DFT results

| Formula | Symmetry | Theory | Result | measured |
|---|---|---|---|---|
| Nb4TcSi3 | I4/mcm, no. 140 | DFT-r2SCAN | density 7.43 g/cm³; energy above competing phases 29 meV/atom; cohesive energy 6.43 eV/atom; states at Fermi level 0.61 per eV per atom | - |
| LiI | Pnma | DFT-PBE | density 3.18 g/cm³; energy above competing phases 14 meV/atom; cohesive energy 2.69 eV/atom | LiI (Fm-3m): density = 4.06 g/cm³ (activated scintillator); LiI (NaCl structure, Fm-3m): cohesive energy = 2.77 eV per atom |
| TlF (thallium fluoride) | R-3c, no. 167 | optB86b-vdW | density 7.74 g/cm³ | TlF (Pbcm): density = 8.36 g/cm³ (293 K) |
| LiMnSi2O6 | C2/c, no. 15 | r2SCAN+U+rVV10 | density 3.43 g/cm³; energy above competing phases 17 meV/atom | - |
| AgSn2As2 | R-3m, no. 166 | DFT-r2SCAN | density 6.69 g/cm³; cohesive energy 2.99 eV/atom; states at Fermi level 0.21 per eV per atom | - |
| Tl2TiCl6 | Fm-3m, no. 225 | r2SCAN+rVV10 | density 4.86 g/cm³; energy above competing phases -81 meV/atom; cohesive energy 3.62 eV/atom | - |
| HgCdO2 | Cm, no. 8 | DFT-r2SCAN | density 9.11 g/cm³; cohesive energy 2.64 eV/atom | - |
| BBr3 | P63/m | r2SCAN+D4 | density 3.36 g/cm³; energy above competing phases -391 meV/atom | density = 3.41 g/cm³ (hexagonal, calculated from unit cell) |
| ScWC2 | R-3m, no. 166 | DFT-PBE | density 9.40 g/cm³; energy above competing phases -72 meV/atom; cohesive energy 7.45 eV/atom; states at Fermi level 0.42 per eV per atom | - |
| Ni3TeO6 (nickel orthotellurate) | Pc, no. 7 | DFT-r2SCAN | density 6.62 g/cm³; energy above competing phases 36 meV/atom; cohesive energy 4.47 eV/atom | - |
| BaSe3 (barium triselenide) | P-42_1m, no. 113 | DFT-PBE | density 5.33 g/cm³; energy above competing phases 2 meV/atom; cohesive energy 3.50 eV/atom | density = 5.52 g/cm³ (BaS3 type, X-ray powder diffraction) |
| α-AgVO3 | C2/c | DFT-r2SCAN | density 4.76 g/cm³; energy above competing phases 5 meV/atom; cohesive energy 5.06 eV/atom | AgVO3 (orthorhombic): density = 5200 kg/m³ |